First-principles data

Task: estimate the r²SCAN+rVV10 result for neutral He in an interstitial position (He_i) in MgO (32-atom cell).
Answer: largest displacement of a host atom 0.105 Å

Q: What does PBEsol0 give for Se substituting for As (site 3 of 5) in Al8P3As5 (space group Cm) (1 in 10) (remark: doubtful)?
A: The net spin magnetic moment per cell is 0.000 μB and the maximum site-projected spin moment is 0.000 μB.

Q: What does PBE give for Si at the P position (SiP) (next to 3 Ag and 6 Ca) in Ca3Ag3P2Bi (space group P3) (1 in 6)?
A: The unit-cell parameter a is 7.346 Å, the lattice constant c is 4.340 Å, the mean dopant-site bond length (CN = 9) is 2.930 Å and the relative change in volume per atom is 0.625 %.

Q: What does AM05 give for a neutral Cu vacancy (next to 4 Al and 8 Cu) in Cu3Al (space group Pmmm) (32-atom cell, Al-rich) (remark: doubtful: it includes the strain energy of another functional's geometry)?
A: The formation enthalpy is 1.1 eV.

Task: estimate the PBEsol result for the (100) surface of WP2 (space group C2/m) (14.8 Å film).
Answer: work function Φ 4.7 eV

Q: What does LAK give for C at the N position (CN) (next to 3 Ge) in Sn3Ge3N8 (space group R3) (1 in 16)?
A: The net spin magnetic moment per cell is 1 μB and the maximum site-projected spin moment is 0.432 μB.

Q: What does PBEsol give for Fe3C (space group R-3c)?
A: The electronic density of states near the Fermi level (within about 0.4 eV) is 0.894 states/eV per atom, the spin polarization near E_F is -32.58 % and the maximum site-projected spin moment is 1.653 μB.

Q: What does MACE-MPA-0 (machine-learned potential) give for the (110) Sc2AlN3 surface (space group I4/mmm) (11.0 Å film)?
A: The specific surface energy is 1.0 J/m².

Q: What does PBE give for a (010)-oriented film of TiSi (about 8 Å thick, with Hf for the outermost Ti)?
A: The electronic density of states near the Fermi level (within about 0.2 eV) is 0.698 states/eV per atom.

Q: What does vdW-DF-cx give for an atomically thin sheet of VPtSe2Te2 (space group Cm) (2 layers)?
A: The theoretical band gap is 0.0 eV.

Q: What does r²SCAN+rVV10 give for the (010) Ag2Ni3Sn2 surface (space group Cm) (10.0 Å film)?
A: The work function Φ is 4.6 eV.

Q: What does LDA give for a sheet of CuSnO2 (space group P4mm) (3 layers) (remark: doubtful)?
A: The electronic density of states near the Fermi level (within about 0.2 eV) is 0.490 states/eV per atom.

Task: estimate the rSCAN result for D03 TaW3.
Answer: volume 16 Å3/atom

Q: What does PBEsol give for the (10-10) Hf2S surface (space group P6_3/mmc) (8.8 Å film)?
A: The theoretical band gap is 0.0 eV.

Q: What does LDA give for the (11-20) InGa4P5 surface (space group R3m) (7.8 Å film)?
A: The IP is 5.4 eV.

Q: What does SevenNet-l3i5 (machine-learned potential) give for SnGeSi2O8 (space group P1)?
A: The formation energy from the elements is -2.1 eV/atom.

Task: estimate the rev-vdW-DF2 result for a neutral Te vacancy defect (VTe) in tetragonal FeTe (space group P4/nmm) (32-atom cell).
Answer: average outward breathing displacement of the defect's nearest neighbours 0.008 Å and largest displacement of a host atom 0.176 Å

Q: What does HSE06 give for a sheet of HfPtS4?
A: The IP is 6.6 eV.

Task: estimate the LDA result for an atomically thin sheet of NbSnS4 (space group C2/m) (2 layers).
Answer: electronic density of states near the Fermi level (within about 0.2 eV) 0.433 states/eV per atom

Task: estimate the LDA result for the (10-10) LiCu2Sn surface (space group P6_3/mmc) (10.9 Å film).
Answer: theoretical band gap 0.0 eV

Q: What does optB88-vdW give for a neutral N vacancy defect (VN) (site 2 of 3) in HfZr5N6 (space group P-6m2) (36-atom cell)?
A: The electronic density of states near the Fermi level (within about 0.4 eV) is 0.301 states/eV per atom.

Q: What does PBEsol give for the (11-20) In2AlAs2Sb surface (space group P3m1) (8.6 Å film)?
A: The mean nearest-neighbor separation is 2.573 Å, the film thickness (nucleus to nucleus) is 7.718 Å and the closest atom–atom distance is 2.434 Å.

Task: estimate the PBE+D3 result for the (110) rocksalt InN surface (space group Fm-3m) (8.2 Å film).
Answer: work function Φ 4.2 eV

Q: What does r²SCAN+rVV10 give for an atomically thin sheet of Mo3SSe4Te (space group Cm) (1 layer) (remark: doubtful)?
A: The electron affinity (EA) is 4.1 eV.